| Formula | Case | Functional | Remark | Result |
|---|---|---|---|---|
| organosilicate glass (SiCOH) with two methyl groups to three Si (modelled as Si27C18O45H54) | reaction Si-O + H2O → Si-OH + H-O of one molecule with one Si-O bond, at one 1.63 Å bond picked for a low transition state, with the attacked Si bonded to 4 O, and the leaving O to 2 Si at an angle of 126° to the bond, in the product | r²SCAN+rVV10 | the glass is a bond-switching model | Bader charge of the attacked Si 3.26 e; Bader charge of the leaving O -1.45 e; Bader charge of the molecule's O -1.47 e; Bader charge of the transferred H 0.64 e |
| Si₄₀C₄₄H₆₀ model of a-SiC:H at 42 at% H | reaction Si-H + HF → Si-F + H2 of one molecule with one Si-H bond, at one 1.49 Å bond picked for a low transition state, with the attacked Si bonded to H at 1.49, C at 1.86, C at 1.90 and C at 1.92 Å, and the leaving H to 1 Si, before the molecule comes | r²SCAN+rVV10 | the glass is a bond-switching model | Bader charge of the attacked Si 2.72 e; Bader charge of the leaving H -0.67 e |
| Si₃₆N₂₂C₂₈H₅₄ model of a-SiCN:H at 39 at% H | reaction Si-CH3 + HCl → Si-Cl + CH4 of one molecule with one Si-CH3 bond, at one 1.87 Å bond picked for a low transition state, with the attacked Si bonded to 1 N and 3 C, and the leaving C to 3 H and 1 Si at angles of 111°, 111° and 112° to the bond, before the molecule comes | r²SCAN+rVV10 | the glass is a bond-switching model | Bader charge of the attacked Si 2.88 e; Bader charge of the leaving C -0.70 e |
| organosilicate glass (SiCOH) with one methyl group to three Si (modelled as Si30C10O55H30) | reaction Si-O + NH3 → Si-NH2 + H-O of one molecule with one Si-O bond, at one 1.61 Å bond picked as typical, with the attacked Si bonded to 4 O, and the leaving O to 2 Si at an angle of 132° to the bond, with the molecule beside it, before it reacts | r²SCAN+rVV10 | the glass is a bond-switching model | Bader charge of the attacked Si 3.27 e; Bader charge of the leaving O -1.63 e; Bader charge of the molecule's N -1.19 e; Bader charge of the transferred H 0.40 e |
| Si₂₈B₆P₄O₇₅ glass (a borophosphosilicate with Si, B and P in the atomic proportions 14:3:2) | reaction Si-O + HF → Si-F + H-O of one molecule with one Si-O bond, transition state for one 1.6 Å Si–O bond chosen for a low TS energy, attacked Si bonded to 4 O, leaving O bonded to 2 Si with a bond angle of 138° | r²SCAN+rVV10 | the glass is a bond-switching model; the highest of 2 saddles | Bader charge of the attacked Si 3.28 e; Bader charge of the leaving O -1.58 e; Bader charge of the molecule's F -0.80 e; Bader charge of the transferred H 0.70 e |
| silicon (amorphous, hydrogenated, 10 at.% H, cell formula H₁₂Si₁₀₈) | reaction Si-H + H2O → Si-OH + H2 of one molecule with one Si-H bond, at one 1.5 Å bond picked for a low product, with the attacked Si bonded to 1 H and 3 Si, and the leaving H to 1 Si, before the molecule comes | r²SCAN+rVV10 | a learned potential made the glass | Bader charge of the attacked Si 0.71 e; Bader charge of the leaving H -0.63 e |
| amorphous-phase Si₂N₂O | reaction Si-N + HF → Si-F + H-N of one molecule with one Si-N bond, at one 1.76 Å bond picked for a low product, with the attacked Si bonded to 2 O and 2 N, and the leaving N to 3 Si at angles of 116° and 130° to the bond, before the molecule comes | r²SCAN+rVV10 | a learned potential made the glass | Bader charge of the attacked Si 3.20 e; Bader charge of the leaving N -2.32 e |
| SiO₂ (amorphous, ordinary density, from bond switching) | reaction Si-O + NH3 → Si-NH2 + H-O of one molecule with one Si-O bond, single site picked for low TS energy, d(Si–O) = 1.63 Å, attacked Si coordination 4 O, leaving O coordination 2 Si, ∠Si–O–Si = 131°, results for the product | r²SCAN+rVV10 | the glass is a bond-switching model | Bader charge of the attacked Si 3.24 e; Bader charge of the leaving O -1.47 e; Bader charge of the molecule's N -1.65 e; Bader charge of the transferred H 0.66 e |
| OSG network (SiCOH) of composition Si₃₂C₁₆O₄₈H₃₂ whose bridging units are 25% CH₂ | reaction Si-O + NH3 → Si-NH2 + H-O of one molecule with one Si-O bond, transition state for one 1.62 Å Si–O bond chosen for a low TS energy, attacked Si bonded to 4 O, leaving O bonded to 2 Si with a bond angle of 135° | r²SCAN+rVV10 | the glass is a bond-switching model | Bader charge of the attacked Si 3.23 e; Bader charge of the leaving O -1.53 e; Bader charge of the molecule's N -1.50 e; Bader charge of the transferred H 0.57 e |
| amorphous SiN:H containing 20 at.% hydrogen (modeled as Si₄₄N₆₂H₂₆) | reaction Si-H + HBr → Si-Br + H2 of one molecule with one Si-H bond, at one 1.48 Å bond picked for a low transition state, with the attacked Si bonded to H at 1.48, N at 1.74, N at 1.75 and N at 1.78 Å, and the leaving H to 1 Si, at the transition state | r²SCAN+rVV10 | the glass is a bond-switching model | Bader charge of the attacked Si 2.94 e; Bader charge of the leaving H -0.04 e; Bader charge of the molecule's Br -0.65 e; Bader charge of the transferred H -0.06 e |
| amorphous SiO_x (x = 1.5) in a supercell of composition Si₄₄O₆₆ | reaction Si-O + HF → Si-F + H-O of one molecule with one Si-O bond, at one 1.63 Å bond picked as typical, with the attacked Si bonded to 3 O and 1 Si, and the leaving O to 2 Si at an angle of 146° to the bond, before the molecule comes | r²SCAN+rVV10 | the glass is a bond-switching model | Bader charge of the attacked Si 2.58 e; Bader charge of the leaving O -1.65 e |
| amorphous SiOCN with 11% H (modelled as Si40O40N18C10H14) | reaction Si-C + H2 → Si-H + H-C of one molecule with one Si-C bond, at one 1.84 Å bond picked as typical, with the attacked Si bonded to 1 O, 2 N and 1 C, and the leaving C to 2 H and 2 Si at angles of 106°, 113° and 114° to the bond, at the transition state | r²SCAN+rVV10 | the glass is a bond-switching model; other bonds change too | Bader charge of the attacked Si 3.10 e; Bader charge of the leaving C -1.14 e; Bader charge of the molecule's attacking H -0.62 e; Bader charge of the transferred H 0.12 e |
| amorphous SiO2 with one OH group to six Si (modelled as Si36O75H6) | reaction Si-O + NH3 → Si-NH2 + H-O of one molecule with one Si-O bond, at one 1.61 Å bond picked as typical, with the attacked Si bonded to 4 O, and the leaving O to 2 Si at an angle of 156° to the bond, before the molecule comes | r²SCAN+rVV10 | the glass is a bond-switching model | Bader charge of the attacked Si 3.27 e; Bader charge of the leaving O -1.63 e |
| amorphous SiO_x (x = 1.75) in a supercell of composition Si₄₀O₇₀ | reaction Si-O + HF → Si-F + H-O of one molecule with one Si-O bond, at one 1.63 Å bond picked as typical, with the attacked Si bonded to 3 O and 1 Si, and the leaving O to 2 Si at an angle of 147° to the bond, with the molecule beside it, before it reacts | r²SCAN+rVV10 | the glass is a bond-switching model | Bader charge of the attacked Si 2.40 e; Bader charge of the leaving O -1.64 e; Bader charge of the molecule's F -0.80 e; Bader charge of the transferred H 0.76 e |